Task: estimate the r2SCAN result for the (10-2) surface of Na2CuF4 (space group P21/c) (ending in Na over F).
Answer: perpendicular relaxation of the outermost sodium atoms away from the slab's central plane -0.12 Å

Task: estimate the r2SCAN+rVV10 result for the (100) surface of C7H9Cl4Hg2NO (space group P-1) (ending in H2Cl over CCl, H, C, C, N and Hg2C3H3).
Answer: perpendicular relaxation of the outermost chlorine atoms away from the slab's central plane 0.27 Å

Task: estimate the r2SCAN+U result for the (100) face of åkermanite-type Ba₂CoGe₂O₇ (O-terminated, with Ba beneath).
Answer: perpendicular relaxation of the outermost oxygen atoms away from the slab's central plane -0.16 Å

Q: What does r2SCAN give for the (111) face of cubic Hf₃Si (space group No. 221) (Hf₃Si-terminated, with Hf₃Si beneath)?
A: The perpendicular relaxation of the outermost hafnium atoms away from the slab's central plane is -0.07 Å and the perpendicular relaxation of the outermost silicon atoms away from the slab's central plane is -0.05 Å.

Task: estimate the r2SCAN result for the (101̄) face of monoclinic SrRhSi₂ (space group No. 11) (Sr-terminated, with Rh beneath).
Answer: perpendicular relaxation of the outermost strontium atoms away from the slab's central plane 0.00 Å

Task: estimate the r2SCAN result for the (001) surface of PdPt2 (space group I4/mmm) (ending in half a plane of Pd over Pt).
Answer: perpendicular relaxation of the outermost palladium atoms away from the slab's central plane -0.20 Å

Q: What does r2SCAN+rVV10 give for the (210) face of rock salt strontium sulfide (terminated by a half layer of SrS, with SrS beneath)?
A: The perpendicular relaxation of the outermost strontium atoms away from the slab's central plane is -0.09 Å and the perpendicular relaxation of the outermost sulfur atoms away from the slab's central plane is 0.00 Å.

Task: estimate the r2SCAN result for the (101̄7) face of rhombohedral Mg₂SeS (space group No. 166) (terminated by a half layer of S, with Mg beneath).
Answer: perpendicular relaxation of the outermost sulfur atoms away from the slab's central plane 0.13 Å

Q: What does r2SCAN give for the (111) face of L12 Cu₃Al (Cu₃Al-terminated, with Cu₃Al beneath)?
A: The perpendicular relaxation of the outermost aluminum atoms away from the slab's central plane is 0.08 Å and the perpendicular relaxation of the outermost copper atoms away from the slab's central plane is -0.04 Å.

Q: What does r2SCAN give for the (100) face of triclinic Ca₂MgAl₂Si₃O₁₂ (space group No. 2) (terminated by 2 O, with MgAlO₂ beneath)?
A: The perpendicular relaxation of the outermost oxygen atoms away from the slab's central plane is 0.03 Å.

Task: estimate the r2SCAN result for the (100) face of tetragonal AgBiCr₄O₁₄ (space group No. 79) (O-terminated, with O, a half layer of O and Cr beneath).
Answer: perpendicular relaxation of the outermost oxygen atoms away from the slab's central plane -0.12 Å

Q: What does r2SCAN give for the (110) face of monoclinic CaTiGeO₅ (space group No. 15) (O-terminated, with CaGeO beneath)?
A: The perpendicular relaxation of the outermost oxygen atoms away from the slab's central plane is -0.39 Å.

Q: What does r2SCAN+rVV10 give for the (001) face of tetragonal Cs₂HgO₂ (space group No. 139) (Cs-terminated, with O beneath)?
A: The perpendicular relaxation of the outermost cesium atoms away from the slab's central plane is 0.07 Å.

Q: What does r2SCAN give for the (001) face of triclinic AgNi(SO₄)₂ (space group No. 2) (terminated by a half layer of Ag, with O beneath)?
A: The perpendicular relaxation of the outermost silver atoms away from the slab's central plane is -0.34 Å.

Task: estimate the r2SCAN+rVV10 result for the (0001) surface of TlTmSe2 (space group R-3m) (ending in half a plane of Tl over Se).
Answer: perpendicular relaxation of the outermost thallium atoms away from the slab's central plane -0.39 Å

Task: estimate the r2SCAN result for the (201) face of orthorhombic Sc₄As₃Se (space group No. 65) (Sc₄As₃Se-terminated, with Sc₄As₃Se beneath).
Answer: perpendicular relaxation of the outermost scandium atoms away from the slab's central plane -0.15 Å, perpendicular relaxation of the outermost arsenic atoms away from the slab's central plane 0.11 Å and perpendicular relaxation of the outermost selenium atoms away from the slab's central plane 0.09 Å

Q: What does r2SCAN give for the (011̄8) face of rhombohedral Mg₃ZnO₄ (space group No. 166) (Mg₃ZnO₄-terminated, with Mg₃ZnO₄ beneath)?
A: The perpendicular relaxation of the outermost oxygen atoms away from the slab's central plane is 0.02 Å, the perpendicular relaxation of the outermost magnesium atoms away from the slab's central plane is -0.03 Å and the perpendicular relaxation of the outermost zinc atoms away from the slab's central plane is -0.01 Å.

Task: estimate the r2SCAN result for the (110) face of zircon-type holmium orthovanadate (terminated by 2 O, with HoV beneath).
Answer: perpendicular relaxation of the outermost oxygen atoms away from the slab's central plane 0.04 Å

Q: What does r2SCAN give for the (100) face of orthorhombic La₂RhAu (space group No. 38) (terminated by a half layer of LaRh, with LaAu beneath)?
A: The perpendicular relaxation of the outermost rhodium atoms away from the slab's central plane is -0.33 Å and the perpendicular relaxation of the outermost lanthanum atoms away from the slab's central plane is -0.10 Å.

Q: What does r2SCAN+rVV10 give for the (011) face of orthorhombic KU₂Se₆ (space group No. 71) (terminated by a half layer of K, with Se beneath)?
A: The perpendicular relaxation of the outermost potassium atoms away from the slab's central plane is -0.64 Å.

Q: What does r2SCAN give for the (010) face of orthorhombic Y₃Au (space group No. 62) (Y-terminated, with YAu beneath)?
A: The perpendicular relaxation of the outermost yttrium atoms away from the slab's central plane is -0.22 Å.

Task: estimate the r2SCAN result for the (101̄0) face of hexagonal Mo₉Se₁₁ (space group No. 176) (Se-terminated, with 2 Se beneath).
Answer: perpendicular relaxation of the outermost selenium atoms away from the slab's central plane -0.05 Å

Task: estimate the r2SCAN result for the (100) surface of FeCo2Al3 (space group P4/mmm) (ending in half a plane of Al over FeCo2).
Answer: perpendicular relaxation of the outermost aluminum atoms away from the slab's central plane -0.12 Å

Q: What does r2SCAN give for the (100) face of tetragonal CoIr₄ (space group No. 87) (terminated by a half layer of Co, with Ir beneath)?
A: The perpendicular relaxation of the outermost cobalt atoms away from the slab's central plane is -0.17 Å.